Simulation summary

- Ca2Hf5O12 (P-1): an independent-particle absorption spectrum (r2SCAN, shifted to HSE06's gap) calculated absorption onset offset E_onset − E_g 0.30 eV, 589 nm birefringence 0.055, refractive index at 589 nm 2.01
- famatinite As4Ga3In (110): r2SCAN+rVV10 specific surface energy 0.80 J/m2
- Co4Fe3 (I4/mmm): r²SCAN B_0 203 GPa
- C2RuTh (Amm2): r2SCAN+rVV10 average volume per atom 14.4 Å³ per atom
- Heusler Co2MnSi (Fm-3m), (111) surface: r²SCAN specific surface energy 2.81 J/m2
- I-Cu2Se4W, temperature: 300: derived from AMSET without the carriers' screening of phonons (r2SCAN's bands fitted to HSE06's, with spin-orbit coupling), and from the phonons' Boltzmann equation (r2SCAN+rVV10) peak p-type ZT at 600 K with the lattice thermal conductivity scaled from 300 K 0.6
- CoNi2 (Cmcm): r²SCAN magnetic moment per atom 1.12 Bohr magnetons per atom
- AsSe3Tl3 (R3m): r2SCAN+rVV10 formation energy per atom -0.29 eV atom⁻¹
- NiGe2 (Pnnm): r²SCAN formation energy per atom -0.07 eV atom⁻¹
- columbite-type MgO6V2 (Pbcn): HSE calculated minimum direct band gap 3.78 eV, ρ_calc 4.09 g/cm^3, decomposition energy ΔE_d (compound minus competing phases) 76 meV atom⁻¹
- Mg4NiSb (Cmce): r²SCAN √⟨v_F²⟩ 5.92 10⁵ m/s, intermediate-to-minimum plasma frequency ratio 2.0
- HfTiN (Cmmm), (100) surface: r²SCAN specific surface energy 2.22 J/m2
- IrSr2 (Fm-3m): r2SCAN+rVV10 formation energy per atom -0.07 eV atom⁻¹
- Cu2Nb2O12Ti3 (P21/c), treated as non-magnetic: HSE formation energy per atom -2.58 eV atom⁻¹
- Ge2Re (C2/m): r²SCAN transport spin polarisation P_t (negative for minority spin) 0.00 %, smallest principal value of the plasma frequency tensor 1.33 eV, max. eigenvalue of the ω_p tensor 2.44 eV, ρλ product 38.7 10⁻¹⁶ Ω m², (ρλ)_min (best transport axis) 24.3 10⁻¹⁶ Ω m², ρ_0λ along the worst transport axis 60.0 10⁻¹⁶ Ω m²
- AlBaO6SrTa (F-43m): HSE formation energy per atom -3.13 eV atom⁻¹